## Rb2GeCl5F (No. 107)
r²SCAN+rVV10 results
per-atom electron population of the occupied Rb(4p) states: 6.0
occupied Rb 4p band center relative to the valence band maximum: -8.49 eV
per-atom electron population of the occupied Ge(4s) states: 1.0
occupied Ge 4s band center relative to the valence band maximum: -8.84 eV
per-atom electron population of the occupied Ge(4p) states: 1.1
occupied Ge 4p band center relative to the valence band maximum: -3.96 eV

## Cu2OSe (Cmcm)
DFT-r2SCAN results
per-atom electron population of the occupied Cu(3d) states: 9.5
EF-referenced center of mass of the occupied Cu 3d partial DOS: -2.59 eV
per-atom electron population of the occupied O(2p) states: 5.1
EF-referenced center of mass of the occupied O 2p partial DOS: -4.85 eV
per-atom electron population of the occupied Se(4p) states: 4.6
EF-referenced center of mass of the occupied Se 4p partial DOS: -3.62 eV

## C4H9Cl3Sn (No. 11)
r²SCAN+rVV10 results
per-atom electron population of the occupied Cl(3p) states: 5.4
occupied Cl 3p band center relative to the valence band maximum: -1.69 eV

## Zr3TiO8 (No. 121)
DFT-r2SCAN results
per-atom electron population of the occupied Zr(4d) states: 1.7
occupied Zr 4d band center relative to the valence band maximum: -3.27 eV
per-atom electron population of the occupied Ti(3d) states: 2.0
occupied Ti 3d band center relative to the valence band maximum: -2.92 eV
per-atom electron population of the occupied O(2p) states: 4.9
occupied O 2p band center relative to the valence band maximum: -2.28 eV